Computed values

Q: What does PBEsol give for orthorhombic Ti2Cu3Al(010) surface [No. 65] (12.7 Å thick film)?
A: The net moment is 0.18 μB per atom.

Task: estimate the r2SCAN result for cubic Sc4Ir7Ge6 [No. 229].
Answer: density of states within about 0.4 eV of the Fermi level 0.376 states/eV per atom

Q: What does HSE06 give for cubic Y2IrNi(110) surface [No. 225] (4.8 Å thick film) (remark: doubtful: it includes the strain energy of another functional's geometry)?
A: The surface energy is 1.14 J/m².

Task: estimate the HSE06 result for tetragonal CoPtNi2Al2(110) surface [No. 99] (4.0 Å thick film).
Answer: density of states within about 0.2 eV of the Fermi level 0.351 states/eV per atom, spin polarisation near the Fermi level 31.65 % and largest spin moment on one atom 2.008 μB